Calculated properties

Calculations on the reaction Ti(CH3CH(CH3)O)* → Ti(CH3C(CH3)O)* + H* on Al-terminated Al3Ti(110) with RPBE//rev-vdW-DF2 (remark: the barrier may be too low, as DFT didn't follow the whole path) yield a forward barrier E_a,fwd, referenced to the adsorbed reactant of 1.24 eV.
Calculations on the gas-phase reaction [Li(OiPr)]2 → 2 Li(OiPr) with a collision-limit estimate on ωB97M(2)//PBE0-D3(BJ) (remark: not checked against measurements) yield an upper bound on log10(k∞/s⁻¹) at 200 °C of -7.2, an upper bound on log10(k∞/s⁻¹) at 300 °C of -2.5 and an upper bound on log10(k∞/s⁻¹) at 400 °C of 0.7.
Calculations on the reaction C5H14NSi* + H2 → SiMe3(NMe2) + H* at a full inhibitor layer of (dimethylamino)trimethylsilane (bound by SiMe3(NMe2) → SiC5H14N* + ½ H2; 1.8 per nm²) on Pt(111) (clean surface) (1.67 nm² cell, gas at 10 Pa) with transition-state theory on r²SCAN+rVV10 (remark: this method missed its lab check on layers' densities and losses) yield an Arrhenius activation energy of the reaction from the adsorbed state at 250 °C of 0.22 eV, a log10 of the prefactor of the reaction from the adsorbed state in s⁻¹ at 250 °C of 12.3, a log10 of the rate constant from the adsorbed state in s⁻¹ at 250 °C of 10.2, a log10 of the backward rate constant (s⁻¹) at 250 °C of 5.8, an Arrhenius activation energy for desorption of the gaseous product at 250 °C of 1.22 eV and a log10 A (s⁻¹) for desorption of the gaseous product at 250 °C of 18.7.
With PBEsol (partly with r²SCAN force constants) + T-matrix and Boltzmann transport, we obtain for the Ge_Al defect in α-Al₂O₃ (charge +1, no free-carrier scattering, 1e20 defects/cm³) (remark: the same calculation in r2SCAN missed its lab check on dopants that give free carriers; the defect's scattering is probably a little low) an in-plane (⊥ c) lattice thermal conductivity at 300 K of 31.7 W/(m·K) and a lattice thermal conductivity along the c axis at 300 K of 31.8 W/(m·K).
With DFT-r2SCAN, we obtain for SrPd3O4 (Pm-3n) a unit-cell parameter a of 5.843 Å. Experiment gives SrPd3O4 (Pm-3n) a = 5.826 Å (NaxPt3O4 type, X-ray powder diffraction).
With r²SCAN+rVV10, we obtain for the reaction Ru(chd)(CO)3 → Ru(chd)(CO)2* + CO (Ru(chd)(CO)3 = tricarbonyl(1,3-cyclohexadiene)ruthenium) at a full inhibitor layer of (dimethylamino)trimethylsilane (bound by SiMe3(NMe2) + H* → SiC3H9* + C2H7N; 2.8 per nm²), less one molecule per cell, on amorphous SiO₂ surface bearing 4.1 OH groups per nm² (1.45 nm² cell) (remark: not checked against measurements; a product has no bond to the surface, and might desorb; one patch of a glass that a learned potential made; the slab has a lower form) an energy of the adsorbed products relative to the separated reactants of 0.88 eV and an overall reaction energy, separated reactants to separated products of 1.11 eV.
With detailed balance with unit sticking on r²SCAN+rVV10//rev-vdW-DF2, we obtain for SiCl₃I adsorbed on the Si-terminated Mo₃Si(110) surface (remark: the same calculation in rev-vdW-DF2 missed its lab check on binding energies; an adsorbed state has a lower form, perhaps behind a barrier) a log10 of the thermal desorption rate constant k_des in s⁻¹ at 200 °C of 9.4, a log10 of the thermal desorption rate constant k_des in s⁻¹ at 300 °C of 10.6 and a log10 of the thermal desorption rate constant k_des in s⁻¹ at 400 °C of 11.4.
Calculations on an O atom (bonded to 2 In, 1 Ga and 1 Zn at 1.84 to 2.32 Å) in a-InGaZnO₄ at a low density of 5.53 g/cm³ (defect-free, quenched sample 2) with LAK on r²SCAN geometries (remark: such values missed their lab check; a learned potential made the glass) yield a NQCC C_Q for ¹⁷O of 3.67 MHz.
Calculations on an O atom (in CO; bonded to C) of reacted CoCp(CO)2 (split into C6H5CoO (on Ru) and CO (on Ru)) on bare Ru(0001) slab (coverage 0.99 per nm²) with RPBE ΔSCF on r²SCAN+rVV10 geometries (remark: not checked against measurements; other products may be lower) yield a core-level O 1s binding-energy shift (relative to O bonded to C in gaseous CoCp(CO)2, after adding the adsorbate-free surface's work function) of -2.22 eV.
With scalar-relativistic r²SCAN, we obtain for the I + Lu system (two neutral atoms in free space) (lowest electronic state found) an energy of the HOMO with the atoms 0.4 Å apart of -2.51 eV, an energy of the HOMO with the atoms 0.45 Å apart of -3.93 eV, an energy of the HOMO with the atoms 0.5 Å apart of -3.81 eV, an energy of the HOMO with the atoms 0.6 Å apart of -5.61 eV, an energy of the HOMO with the atoms 0.7 Å apart of -5.75 eV and an energy of the HOMO with the atoms 0.8 Å apart of -4.83 eV.
With DD-RSH-CAM, we obtain for Ru on Zn's site in ZnTe (F-43m) a r_min(Ru–Te), charge state q = +2 of 2.52 Å, a Δr(Ru) from the lattice site, q = +2 of 0.11 Å, a r_min(Ru–Te), charge state q = +1 of 2.56 Å, a Δr(Ru) from the lattice site, q = +1 of 0.08 Å, a r_min(Ru–Te), charge state q = 0 of 2.57 Å and a Δr(Ru) from the lattice site, q = 0 of 0.01 Å.
Calculations on the recoil ejection of Si from the surface of bare Si(111), with adatoms and rest atoms (2×2) (kick along the outward normal to the Si atom, which has 3 Si-Si bonds to the surface and lies 0.70 Å below the highest atom, 1.54 nm² cell at 0 K) with r²SCAN+rVV10 on r²SCAN geometries (remark: the same calculation in r2SCAN missed its lab check on differences between elements' cohesive energies) yield an unrelaxed removal energy of neutral Si (all atoms fixed) of 6.69 eV.
Calculations on gaseous VBr2 with ωB97M-V//PBE0-D3(BJ) yield a multiplicity (2S + 1) of the ground state of 4.
With ωB97X-D3(BJ), we obtain for gaseous PO(OMe)⁺ (doublet, cation of: methoxooxophosphorus) a minimum P–O distance between central atom and ligand of 1.451 Å, a longest P(center)–O(ligand) distance of 1.520 Å and an oxygen–phosphorus–oxygen angle of 124 degrees.
Calculations on the aqueous cleavage of the Ga-O bond of Ga(OH)F(H2O)-OGa(OH)2(H2O) (a cluster model of Ga2O3) by H3PO4 (3 further explicit waters, etchant at 1 mol/L, an alternative to the lowest path found, a path on which the metal first binds the new group) with PBE0-D3(BJ)/SMD//B3LYP-D4 (remark: this method missed its lab check; the metal has fewer neighbors than in many solids, so may react far more easily than its film; the metal may hold too few waters; ωB97M-V's barriers on metals are below measured ones; forms with a further bridge, which can be much lower, were left out) yield an overall free-energy barrier ΔG‡ (25 °C, largest climb from the reactants or any earlier minimum) of 43.5 kJ mol⁻¹.
With DFT-r2SCAN, we obtain for wurtzite-type GaN with charge-balanced vacancy concentrations of 2.08% on the cation sublattice and 2.08% on the N sublattice (stress-free, Ga47N47 cell, lowest unconstrained path found for polarization reversal in 48 formula units) (remark: not checked against measurements) a polarization switching barrier of 98.1 meV per formula unit.
Calculations on the gas-phase reaction WCl5(NHtBu) → WCl5 + NHtBu with ωB97M-V//PBE0-D3(BJ) (remark: not checked against measurements; unsure, as CCSD(T) disagrees; spin-orbit coupling is treated only roughly) yield a BDE at 298 K of 186.9 kJ mol⁻¹, a Δ_rG (298 K, 1 bar) of 130 kJ mol⁻¹, a Δ_rG (500 K, 1 bar) of 90 kJ mol⁻¹ and a Δ_rG (700 K, 1 bar) of 51 kJ mol⁻¹.
Calculations on the cleavage of the Si–O bond in the Ga silicate model cluster Si(OH)₃-OGa(OH)₂(H₂O) by aqueous OH⁻ (3 further explicit waters, etchant at 1 mol/L, associative path) with LC-ωPBE-D3(BJ)/SMD//B3LYP-D4 (remark: this method missed its lab check; the change with temperature is unreliable; the metal has fewer neighbors than in many solids, so may react far more easily than its film; the metal may hold too few waters; forms with a further bridge, which can be much lower, were left out) yield a log₁₀(k_TST/s⁻¹) per bond (80 °C, [etchant] = 1 M) of -2.0.
Calculations on the third transition state in the aqueous cleavage of the Si-Si bond of Si(SiH3)(CH3)(OH)-SiH3 (a cluster model of silicon with carbon) by HF2⁻ (3 further explicit waters, etchant at 1 mol/L, associative path; at this point: 3 H transfers) with ωB97M-V/SMD//B3LYP-D4 yield an IAO atomic charge at the Si centre of 1.44 e and an IAO partial charge of the leaving silicon atom of -0.06 e.
With transition-state theory on RPBE with r²SCAN+rVV10's prefactor, we obtain for a single F adatom on Mo(110) (remark: the same calculation in r2SCAN+rVV10 missed its lab check on barriers; only a scale, as the barrier is under 3 kT) a hopping rate per path in the easiest direction at 25 °C of 3.2e+12 s⁻¹, a hopping rate per path in the easiest direction at 100 °C of 3.4e+12 s⁻¹, a hopping rate per path in the easiest direction at 250 °C of 3.5e+12 s⁻¹ and a hopping rate per path in the easiest direction at 400 °C of 3.7e+12 s⁻¹.
Calculations on IrF₆ on Ir(111) with r²SCAN+rVV10//rev-vdW-DF2 (remark: the same calculation in rev-vdW-DF2 missed its lab check) yield an adsorption energy E_ads (negative = bound) of -2.91 eV and a formation energy, ΔE_form, using solid Ir, HF gas and H₂ gas as references of 2.99 eV.
Calculations on one Ar atom in hydrogenated amorphous silicon nitride (SiN:H) with 20% H (modelled as Si44N62H26) (at one cell's bottleneck, in a ring of 8 Si and 8 N atoms, centred 1.36 Å from the nearest atom of the undisturbed glass, closest contact Ar to H 2.22 Å, at the transition state) with r²SCAN+rVV10 (remark: the glass is a bond-switching model) yield an Ar Bader charge of -0.05 e, a max. glass-atom displacement of 1.02 Å and a host strain energy of 0.87 eV.
With HSE06 band edges on the r²SCAN+rVV10 line-up, we obtain for a wurtzite-phase GaN(0001) layer between two gold (111) contacts held at the same potential (8 cation planes thick, fcc Au strained to fit the film, abrupt single-domain model) (remark: this method missed its lab check; in GaN, electron barriers came out too high and hole barriers too low) an E_C − E_F at the interface that the polarisation points away from of 2.14 eV, a φ_Bn at the interface where P points from the film into the electrode of 1.33 eV, a hole barrier Φ_h at the interface with negative bound polarization charge of 1.14 eV and a φ_Bp at the interface where P points from the film into the electrode of 1.96 eV.
With G₀W₀@r²SCAN + r²SCAN relaxation energies, we obtain for the P_Hf defect in hafnon (HfSiO₄) (remark: the host's gap may be too narrow; not converged with the cell's size; not checked against measurements) a (+1/−1) thermodynamic transition level above the valence band edge of 2.99 eV and a (−2/−3) thermodynamic transition level above the valence band edge of 6.67 eV.
With rev-vdW-DF2, we obtain for Mo(N(CH3)2)3 adsorbed on Si-terminated tetragonal MoSi2(112) (remark: this method missed its lab check) a ΔE_f [Mo(s), CH₄(g), NH₃(g), H₂(g) reference] of 3.01 eV.
Calculations on the As + Ir system (two neutral atoms in free space) (lowest electronic state found, head-on collision, by centre-of-mass energy) with scalar-relativistic PBE0 (remark: not checked against measurements) yield an internuclear separation at closest approach for E = 1000 eV of 0.676 Å and an internuclear separation at closest approach for E = 3000 eV of 0.501 Å.
With r²SCAN-D4//ωB97X-D3(BJ), we obtain for the product complex of the gas-phase ligand exchange TiBr4 + Al(N(CH3)2)3 → Ti(N(CH3)2)Br3 + Al(N(CH3)2)2Br (singlet) (remark: not checked against measurements) an enthalpy relative to the separated reactants at 298 K of -162.4 kJ mol⁻¹.
Calculations on one Ne atom in organosilicate glass (SiCOH) with CH3/Si = 2/3 (Si₂₇C₁₈O₄₅H₅₄ model) (at one cell's bottleneck, centred 1.65 Å from the nearest atom of the undisturbed glass, closest contact Ne to H 2.28 Å) with r²SCAN on r²SCAN+rVV10 geometries (remark: not checked against measurements; the glass is a bond-switching model; the top is approximate, as no saddle converged) yield an energy barrier for permeation from the gas phase to the highest saddle point on the most favourable path through the glass of 0.10 eV and a percolation barrier for diffusion through the glass, measured from the deepest site of 0.16 eV.
With optB88-vdW//r²SCAN+rVV10, we obtain for the reaction NH2* + HexSH → C6H13S* + NH3 (HexSH = hexanethiol) on a-Si₃N₄ with 4.3 NH₂/nm² and 4.3 NH/nm² (1.16 nm² cell) (remark: not checked against measurements; its edge-sharing tetrahedra may be unusually reactive; one patch of a glass that a learned potential made; the gaseous product is hardly bound there; the slab has a lower form) an energy of the adsorbed products relative to the separated reactants of -0.30 eV.
With PBE0-D3(BJ), we obtain for gaseous LaPhCl2 a permanent dipole moment of 4.70 D, an energy of the highest occupied molecular orbital of -7.20 eV, a calculated ΔE_HOMO-LUMO of 5.10 eV, a zero-point vibrational correction of 238.1 kJ mol⁻¹, a S°(298 K) of 441 J/(mol K) and a harmonic IR peak position of the most intense band of 315 cm⁻¹.
Calculations on the aqueous cleavage of the Si-N bond of Si(NH2)3-N(SiH3)2 (a cluster model of silicon nitride) by water (helped by NH4⁺) (3 further explicit waters, etchant at 1 mol/L, associative path) with r²SCAN-D4/SMD//B3LYP-D4 (remark: this method missed its lab check) yield a relative free energy ΔG of the adduct INT3 at 25 °C with the separated reactants as reference of 3.3 kJ mol⁻¹, a ΔG_TS4 relative to the sum of the isolated reactants (transfer of 2 H, T = 25 °C) of 2.1 kJ mol⁻¹, a free energy of the adduct INT4 relative to the isolated reactants at 25 °C of -59.6 kJ mol⁻¹, a Gibbs free energy of the fifth intermediate (adduct) relative to the separated reactants at 25 °C of 10.8 kJ mol⁻¹, a Gibbs energy of the sixth transition state relative to the separated reactants (H transfer, 25 °C) of 12.9 kJ/mol and a Gibbs energy at 25 °C of the sixth reaction intermediate (adduct) minus that of the separated reactants of 9.8 kJ mol⁻¹.
Calculations on the Σ57 (445)[1-10] symmetric tilt grain boundary in fcc Cu with DFT-r2SCAN (remark: a lower structure may exist) yield a closest Cu-Cu approach of 2.36 Å.